[PBEsol] NiCuAl3 in Cmcm: lowest principal resistivity ρ_min at 300 K (phonon scattering only) = 6.54 μΩ·cm, ratio of the largest to the smallest principal resistivity = 1.28, resistivity due to phonon scattering at 77 K, calculated with Ziman's formula = 0.76 μΩ·cm, relative temperature coefficient of the electron-phonon resistivity, d(ln ρ)/dT, at 300 K = 0.396 % per K, τ_Drude(300 K) = 23.0 fs, PBEsol plasma energy = 5.43 eV
[PBEsol] Pd2AgHg in I4/mmm, No. 139: lowest principal resistivity ρ_min at 300 K (phonon scattering only) = 1.68 μΩ·cm, ratio of the largest to the smallest principal resistivity = 1.51, resistivity due to phonon scattering at 77 K, calculated with Ziman's formula = 0.41 μΩ·cm, relative temperature coefficient of the electron-phonon resistivity, d(ln ρ)/dT, at 300 K = 0.349 % per K, τ_Drude(300 K) = 55.5 fs, PBEsol plasma energy = 6.38 eV
[r2SCAN] MgCu2Ge in Cmcm: lowest principal resistivity ρ_min at 300 K (phonon scattering only) = 7.15 μΩ·cm, ratio of the largest to the smallest principal resistivity = 3.98, r2SCAN electron-phonon resistivity at 77 K in the Ziman approximation = 1.89 μΩ·cm, r2SCAN phonon-limited TCR at 300 K = 0.357 % per K, Drude relaxation time at 300 K (r2SCAN) = 12.5 fs, Drude plasma frequency calculated with r2SCAN = 6.02 eV
[PBEsol] MgCo2 in Fd-3m, No. 227: lowest principal resistivity ρ_min at 300 K (phonon scattering only) = 8.16 μΩ·cm, average phonon-limited current spin polarization = 81 %, absolute value of the average spin polarisation of the phonon-limited current = 81 %, highest spin polarisation of the phonon-limited conductivity along any direction = 81 %
[PBEsol] Fe4Ni5Zn in P4/m, No. 83: lowest principal resistivity ρ_min at 300 K (phonon scattering only) = 3.77 μΩ·cm, average phonon-limited current spin polarization = 88 %, absolute value of the average spin polarisation of the phonon-limited current = 88 %, highest spin polarisation of the phonon-limited conductivity along any direction = 93 %
[PBEsol] K8LiTe in P3m1, No. 156: lowest principal resistivity ρ_min at 300 K (phonon scattering only) = 8.20 μΩ·cm, ratio of the largest to the smallest principal resistivity = 10.28, resistivity due to phonon scattering at 77 K, calculated with Ziman's formula = 2.69 μΩ·cm, relative temperature coefficient of the electron-phonon resistivity, d(ln ρ)/dT, at 300 K = 0.340 % per K, τ_Drude(300 K) = 40.4 fs, PBEsol plasma energy = 3.21 eV
[r2SCAN] Sc2GaSi in P2_1/m, No. 11: lowest principal resistivity ρ_min at 300 K (phonon scattering only) = 13.20 μΩ·cm
[r2SCAN] YCo2Si2 in P4/nmm: lowest principal resistivity ρ_min at 300 K (phonon scattering only) = 41.10 μΩ·cm
[PBEsol] Y4InS3 in Pm-3m, No. 221: lowest principal resistivity ρ_min at 300 K (phonon scattering only) = 24.65 μΩ·cm, ratio of the largest to the smallest principal resistivity = 1.00, resistivity due to phonon scattering at 77 K, calculated with Ziman's formula = 3.93 μΩ·cm, relative temperature coefficient of the electron-phonon resistivity, d(ln ρ)/dT, at 300 K = 0.362 % per K, τ_Drude(300 K) = 16.8 fs, PBEsol plasma energy = 3.44 eV
[r2SCAN] NbIn4S2 in P-3m1, No. 164, spin-orbit: if heavy: lowest principal resistivity ρ_min at 300 K (phonon scattering only) = 29.76 μΩ·cm, ratio of the largest to the smallest principal resistivity = 16.88, r2SCAN Ziman electron-phonon resistivity at 77 K, SOC-corrected where applicable = 9.25 μΩ·cm, d ln ρ_e-ph/dT at T = 300 K (r2SCAN, SOC-corrected where applicable) = 0.348 % per K, Drude relaxation time at 300 K (r2SCAN, with any spin-orbit correction) = 4.1 fs, r2SCAN plasma energy including any spin-orbit correction = 5.22 eV
[r2SCAN] Mo2RuAl4B2 in Pmmm: lowest principal resistivity ρ_min at 300 K (phonon scattering only) = 9.58 μΩ·cm
[PBEsol] Zr2TiB6 in P6/mmm: lowest principal resistivity ρ_min at 300 K (phonon scattering only) = 5.30 μΩ·cm, ratio of the largest to the smallest principal resistivity = 1.48, resistivity due to phonon scattering at 77 K, calculated with Ziman's formula = 0.24 μΩ·cm, relative temperature coefficient of the electron-phonon resistivity, d(ln ρ)/dT, at 300 K = 0.534 % per K, τ_Drude(300 K) = 51.0 fs, PBEsol plasma energy = 4.02 eV